binary-encounter-Bethe (BEB) theory on Hartree-Fock orbitals with an ωB97M-V threshold run on gaseous Fe(chd)(CO)2, name: dicarbonyl(1,3-cyclohexadiene)iron (remark: not checked against measurements; its ionization threshold is unsure; a ground state's spin is unsure) finished: electron-impact TICS at 10 eV = 0.957 Å², electron-impact TICS at 12 eV = 1.88 Å², electron-impact TICS at 15 eV = 3.61 Å², electron-impact TICS at 20 eV = 7.30 Å²
binary-encounter-Bethe (BEB) theory on G0W0 levels//ωB97X-D3(BJ) run on gaseous GaMe3(NCMe), name: (acetonitrile)trimethylgallium (remark: not checked against measurements) finished: electron-impact TICS at 10 eV = 0.388 Å², electron-impact TICS at 12 eV = 1.05 Å², electron-impact TICS at 15 eV = 3.29 Å², electron-impact TICS at 20 eV = 7.73 Å², electron-impact TICS at 30 eV = 14.2 Å², electron-impact TICS at 50 eV = 19.3 Å²
binary-encounter-Bethe (BEB) theory on G0W0 levels//ωB97X-D3(BJ) run on gaseous Sc(OEt)3, name: triethoxoscandium (remark: not checked against measurements) finished: electron-impact TICS at 10 eV = 0.0492 Å², electron-impact TICS at 12 eV = 1.12 Å², electron-impact TICS at 15 eV = 3.67 Å², electron-impact TICS at 20 eV = 9.56 Å², electron-impact TICS at 30 eV = 18.2 Å², electron-impact TICS at 50 eV = 25.5 Å²
binary-encounter-Bethe (BEB) theory on G0W0 levels//ωB97X-D3(BJ) run on gaseous InCl(NMe2), name: chloro(dimethylamido)indium (remark: not checked against measurements) finished: electron-impact TICS at 10 eV = 0.363 Å², electron-impact TICS at 12 eV = 1.55 Å², electron-impact TICS at 15 eV = 3.67 Å², electron-impact TICS at 20 eV = 7.25 Å², electron-impact TICS at 30 eV = 12.2 Å², electron-impact TICS at 50 eV = 16.2 Å²
binary-encounter-Bethe (BEB) theory on G0W0 levels//ωB97X-D3(BJ) run on gaseous Ti(vinyl)(OMe)3, name: trimethoxo(vinyl)titanium (remark: not checked against measurements) finished: electron-impact TICS at 10 eV = 0.131 Å², electron-impact TICS at 12 eV = 1.20 Å², electron-impact TICS at 15 eV = 3.47 Å², electron-impact TICS at 20 eV = 8.58 Å², electron-impact TICS at 30 eV = 16.0 Å², electron-impact TICS at 50 eV = 22.4 Å²
binary-encounter-Bethe (BEB) theory on G0W0 levels//ωB97X-D3(BJ) run on gaseous CuCp(CO), name: carbonyl(cyclopentadienyl)copper (remark: not checked against measurements) finished: electron-impact TICS at 10 eV = 0.614 Å², electron-impact TICS at 12 eV = 1.38 Å², electron-impact TICS at 15 eV = 3.05 Å², electron-impact TICS at 20 eV = 6.35 Å², electron-impact TICS at 30 eV = 11.7 Å², electron-impact TICS at 50 eV = 16.6 Å²
binary-encounter-Bethe (BEB) theory on G0W0 levels//ωB97X-D3(BJ) run on gaseous SnMeBr, name: bromo(methyl)tin (remark: not checked against measurements) finished: electron-impact TICS at 10 eV = 0.307 Å², electron-impact TICS at 12 eV = 1.42 Å², electron-impact TICS at 15 eV = 3.44 Å², electron-impact TICS at 20 eV = 6.66 Å², electron-impact TICS at 30 eV = 10.3 Å², electron-impact TICS at 50 eV = 12.5 Å²
binary-encounter-Bethe (BEB) theory on G0W0 levels//ωB97X-D3(BJ) run on gaseous BMe2(NiPr2), name: (diisopropylamino)dimethylborane (remark: not checked against measurements) finished: electron-impact TICS at 10 eV = 0.146 Å², electron-impact TICS at 12 eV = 0.676 Å², electron-impact TICS at 15 eV = 3.33 Å², electron-impact TICS at 20 eV = 9.92 Å², electron-impact TICS at 30 eV = 19.5 Å², electron-impact TICS at 50 eV = 27.1 Å²
binary-encounter-Bethe (BEB) theory on G0W0 levels//ωB97X-D3(BJ) run on gaseous BBr, name: boron monobromide (remark: not checked against measurements) finished: electron-impact TICS at 10 eV = 0.00147 Å², electron-impact TICS at 12 eV = 0.316 Å², electron-impact TICS at 15 eV = 1.27 Å², electron-impact TICS at 20 eV = 2.84 Å², electron-impact TICS at 30 eV = 4.76 Å², electron-impact TICS at 50 eV = 6.02 Å²
binary-encounter-Bethe (BEB) theory on G0W0 levels//ωB97X-D3(BJ) run on gaseous P(NH2)(NHtBu)2, name: aminobis(tert-butylamino)phosphine (remark: not checked against measurements) finished: electron-impact TICS at 10 eV = 0.710 Å², electron-impact TICS at 12 eV = 1.81 Å², electron-impact TICS at 15 eV = 5.38 Å², electron-impact TICS at 20 eV = 13.3 Å², electron-impact TICS at 30 eV = 24.7 Å², electron-impact TICS at 50 eV = 33.9 Å²
binary-encounter-Bethe (BEB) theory on G0W0 levels//ωB97X-D3(BJ) run on gaseous Al(NMe2), name: (dimethylamido)aluminium (remark: not checked against measurements) finished: electron-impact TICS at 10 eV = 0.752 Å², electron-impact TICS at 12 eV = 1.68 Å², electron-impact TICS at 15 eV = 3.16 Å², electron-impact TICS at 20 eV = 5.92 Å², electron-impact TICS at 30 eV = 9.52 Å², electron-impact TICS at 50 eV = 12.0 Å²
binary-encounter-Bethe (BEB) theory on Hartree-Fock orbitals with an ωB97M-V threshold run on gaseous Rh(hfac), name: (hexafluoroacetylacetonato)rhodium (remark: not checked against measurements; a ground state's spin is unsure) finished: electron-impact TICS at 10 eV = 0.0781 Å²
binary-encounter-Bethe (BEB) theory on G0W0 levels//ωB97X-D3(BJ) run on gaseous La(NH2)(OEt)2, name: amidodiethoxolanthanum (remark: not checked against measurements) finished: electron-impact TICS at 10 eV = 0.491 Å², electron-impact TICS at 12 eV = 1.80 Å², electron-impact TICS at 15 eV = 4.53 Å², electron-impact TICS at 20 eV = 9.89 Å², electron-impact TICS at 30 eV = 17.4 Å², electron-impact TICS at 50 eV = 23.8 Å²
binary-encounter-Bethe (BEB) theory on G0W0 levels//ωB97X-D3(BJ) run on gaseous InH2(NEt2), name: (diethylamido)dihydridoindium (remark: not checked against measurements) finished: electron-impact TICS at 10 eV = 0.380 Å², electron-impact TICS at 12 eV = 1.11 Å², electron-impact TICS at 15 eV = 3.21 Å², electron-impact TICS at 20 eV = 7.56 Å², electron-impact TICS at 30 eV = 13.7 Å², electron-impact TICS at 50 eV = 18.8 Å²
binary-encounter-Bethe (BEB) theory on Hartree-Fock orbitals with an ωB97M-V threshold run on gaseous WCl, name: tungsten monochloride (remark: not checked against measurements; its ionization threshold is unsure) finished: electron-impact TICS at 10 eV = 0.499 Å², electron-impact TICS at 12 eV = 1.31 Å²
binary-encounter-Bethe (BEB) theory on Hartree-Fock orbitals with an ωB97M-V threshold run on gaseous Cp, name: cyclopentadienyl radical (remark: not checked against measurements) finished: electron-impact TICS at 10 eV = 0.353 Å²
binary-encounter-Bethe (BEB) theory on G0W0 levels//ωB97X-D3(BJ) run on gaseous MoOClBr, name: bromochlorooxomolybdenum (remark: not checked against measurements) finished: electron-impact TICS at 10 eV = 0.0353 Å², electron-impact TICS at 12 eV = 0.411 Å², electron-impact TICS at 15 eV = 2.28 Å², electron-impact TICS at 20 eV = 5.65 Å², electron-impact TICS at 30 eV = 9.83 Å², electron-impact TICS at 50 eV = 13.0 Å²
binary-encounter-Bethe (BEB) theory on Hartree-Fock orbitals with an ωB97M-V threshold run on gaseous AsCl2(NHMe), name: dichloro(methylamino)arsine (remark: not checked against measurements) finished: electron-impact TICS at 10 eV = 0.0247 Å²
binary-encounter-Bethe (BEB) theory on G0W0 levels//ωB97X-D3(BJ) run on gaseous SiBrI, name: bromoiodosilylene (remark: not checked against measurements) finished: electron-impact TICS at 10 eV = 0.152 Å², electron-impact TICS at 12 eV = 1.39 Å², electron-impact TICS at 15 eV = 4.06 Å², electron-impact TICS at 20 eV = 7.62 Å², electron-impact TICS at 30 eV = 11.6 Å², electron-impact TICS at 50 eV = 13.6 Å²
binary-encounter-Bethe (BEB) theory on G0W0 levels//ωB97X-D3(BJ) run on gaseous GaBrI, name: bromoiodogallium (remark: not checked against measurements) finished: electron-impact TICS at 10 eV = 0.164 Å², electron-impact TICS at 12 eV = 1.35 Å², electron-impact TICS at 15 eV = 3.87 Å², electron-impact TICS at 20 eV = 7.20 Å², electron-impact TICS at 30 eV = 10.8 Å², electron-impact TICS at 50 eV = 13.0 Å²
binary-encounter-Bethe (BEB) theory on G0W0 levels//ωB97X-D3(BJ) run on gaseous NH2I, name: iodoamine (remark: not checked against measurements) finished: electron-impact TICS at 10 eV = 0.112 Å², electron-impact TICS at 12 eV = 0.847 Å², electron-impact TICS at 15 eV = 2.15 Å², electron-impact TICS at 20 eV = 4.05 Å², electron-impact TICS at 30 eV = 6.45 Å², electron-impact TICS at 50 eV = 8.05 Å²
binary-encounter-Bethe (BEB) theory on G0W0 levels//ωB97X-D3(BJ) run on gaseous LaCl2(NMe2), name: dichloro(dimethylamido)lanthanum (remark: not checked against measurements) finished: electron-impact TICS at 10 eV = 0.226 Å², electron-impact TICS at 12 eV = 1.28 Å², electron-impact TICS at 15 eV = 4.30 Å², electron-impact TICS at 20 eV = 9.17 Å², electron-impact TICS at 30 eV = 15.6 Å², electron-impact TICS at 50 eV = 20.7 Å²
binary-encounter-Bethe (BEB) theory on G0W0 levels//ωB97X-D3(BJ) run on gaseous In(OH), name: hydroxoindium (remark: not checked against measurements) finished: electron-impact TICS at 10 eV = 0.135 Å², electron-impact TICS at 12 eV = 0.621 Å², electron-impact TICS at 15 eV = 1.51 Å², electron-impact TICS at 20 eV = 2.81 Å², electron-impact TICS at 30 eV = 4.54 Å², electron-impact TICS at 50 eV = 6.24 Å²
binary-encounter-Bethe (BEB) theory on G0W0 levels//ωB97X-D3(BJ) run on gaseous GeMe3(dmp), name: (3-dimethylaminopropyl)trimethylgermane (remark: not checked against measurements) finished: electron-impact TICS at 10 eV = 0.270 Å², electron-impact TICS at 12 eV = 1.37 Å², electron-impact TICS at 15 eV = 4.51 Å², electron-impact TICS at 20 eV = 11.7 Å², electron-impact TICS at 30 eV = 21.9 Å², electron-impact TICS at 50 eV = 29.8 Å²